Crystal; Space group; Functional; Result
tetragonal Co₆Zn₂CN; P4/mmm; DFT-r2SCAN; "imaginary part of the interband dielectric function at 3 eV 9.4; imaginary part of the interband dielectric function at 5 eV 9.7"
tetragonal Mg₅PtAu₄; P4/mmm; DFT-r2SCAN; "imaginary part of the interband dielectric function at 3 eV 3.8; imaginary part of the interband dielectric function at 5 eV 2.6"
hexagonal Hf₃SnC₂; P6₃/mmc; DFT-r2SCAN; "imaginary part of the interband dielectric function at 3 eV 13; imaginary part of the interband dielectric function at 5 eV 9.3"
tetragonal Ti₂TcGa; P4/mmm; DFT-r2SCAN; "imaginary part of the interband dielectric function at 3 eV 30; imaginary part of the interband dielectric function at 5 eV 12"
tetragonal MgAg₄Zn₄; I4/mmm; DFT-r2SCAN; "imaginary part of the interband dielectric function at 0.5 eV 61; imaginary part of the interband dielectric function at 0.75 eV 19; imaginary part of the interband dielectric function at 1 eV 18; imaginary part of the interband dielectric function at 1.25 eV 20; imaginary part of the interband dielectric function at 1.5 eV 20; imaginary part of the interband dielectric function at 2 eV 11"
Sr2Zn3Ga5; P-4m2; DFT-r2SCAN; "imaginary part of the interband dielectric function at 0.5 eV 61; imaginary part of the interband dielectric function at 0.75 eV 34; imaginary part of the interband dielectric function at 1 eV 25; imaginary part of the interband dielectric function at 1.25 eV 18; imaginary part of the interband dielectric function at 1.5 eV 14; imaginary part of the interband dielectric function at 2 eV 22"
Cu4Au4Zn3; Immm; DFT-r2SCAN; "imaginary part of the interband dielectric function at 0.5 eV 81; imaginary part of the interband dielectric function at 0.75 eV 37; imaginary part of the interband dielectric function at 1 eV 16; imaginary part of the interband dielectric function at 1.25 eV 14; imaginary part of the interband dielectric function at 1.5 eV 6.7; imaginary part of the interband dielectric function at 2 eV 4.7"
orthorhombic Ca₃GaGe₃; Imm2; DFT-r2SCAN; "imaginary part of the interband dielectric function at 0.5 eV 17; imaginary part of the interband dielectric function at 0.75 eV 19; imaginary part of the interband dielectric function at 1 eV 16; imaginary part of the interband dielectric function at 1.25 eV 12; imaginary part of the interband dielectric function at 1.5 eV 11; imaginary part of the interband dielectric function at 2 eV 7.9"
orthorhombic BaPd₃Sb; Imma; DFT-r2SCAN; "imaginary part of the interband dielectric function at 3 eV 9.1; imaginary part of the interband dielectric function at 5 eV 4.4"
monoclinic Sc₄Rh₂Pt₃; C2/m; DFT-r2SCAN; "imaginary part of the interband dielectric function at 3 eV 14; imaginary part of the interband dielectric function at 5 eV 12"
tetragonal BaSr₄Nb₅O₁₅; P4/mmm; DFT-r2SCAN; "imaginary part of the interband dielectric function at 3 eV 0.66; imaginary part of the interband dielectric function at 5 eV 1.5"
NbPd14Zn; P4/mmm; DFT-r2SCAN; "imaginary part of the interband dielectric function at 3 eV 13; imaginary part of the interband dielectric function at 5 eV 5.7"
monoclinic PdBr₃F; C2/m; DFT-r2SCAN; "imaginary part of the interband dielectric function at 3 eV 4.5; imaginary part of the interband dielectric function at 5 eV 2.4"
rhombohedral Mg₂Rh₃P; R3̄m; DFT-r2SCAN; "imaginary part of the interband dielectric function at 3 eV 11; imaginary part of the interband dielectric function at 5 eV 5.4"
rhombohedral Hg; R3̄m; DFT-r2SCAN; "imaginary part of the interband dielectric function at 3 eV 18; imaginary part of the interband dielectric function at 5 eV 1.9"
monoclinic Ba₂Pd₆AuP; C2/m; DFT-r2SCAN; "imaginary part of the interband dielectric function at 3 eV 11; imaginary part of the interband dielectric function at 5 eV 5.1"
cubic YRhP; P2₁3; DFT-r2SCAN; "imaginary part of the interband dielectric function at 3 eV 11; imaginary part of the interband dielectric function at 5 eV 7.4"
tetragonal FePtP; P4/nmm; DFT-r2SCAN; "imaginary part of the interband dielectric function at 0.5 eV 44; imaginary part of the interband dielectric function at 0.75 eV 37; imaginary part of the interband dielectric function at 1 eV 33; imaginary part of the interband dielectric function at 1.25 eV 25; imaginary part of the interband dielectric function at 1.5 eV 20; imaginary part of the interband dielectric function at 2 eV 17"
hexagonal Zr₁₀In₃Sb₃; P6̄2m; DFT-r2SCAN; "imaginary part of the interband dielectric function at 0.5 eV 44; imaginary part of the interband dielectric function at 0.75 eV 33; imaginary part of the interband dielectric function at 1 eV 27; imaginary part of the interband dielectric function at 1.25 eV 27; imaginary part of the interband dielectric function at 1.5 eV 25; imaginary part of the interband dielectric function at 2 eV 21"
tetragonal MgAg₈; I4/mmm; DFT-r2SCAN; "imaginary part of the interband dielectric function at 3 eV 1.3; imaginary part of the interband dielectric function at 5 eV 3.9"
monoclinic CuAg₈; C2/m; DFT-r2SCAN; "imaginary part of the interband dielectric function at 3 eV 1.6; imaginary part of the interband dielectric function at 5 eV 4.0"
orthorhombic K₈Au₂OSe; Cmmm; DFT-r2SCAN; "imaginary part of the interband dielectric function at 3 eV 3.0; imaginary part of the interband dielectric function at 5 eV 2.0"
Sc6RuGa5; Cmmm; DFT-r2SCAN; "imaginary part of the interband dielectric function at 3 eV 18; imaginary part of the interband dielectric function at 5 eV 8.3"
rhombohedral Mg₃Rh₃In; R3̄m; DFT-r2SCAN; "imaginary part of the interband dielectric function at 3 eV 7.9; imaginary part of the interband dielectric function at 5 eV 6.2"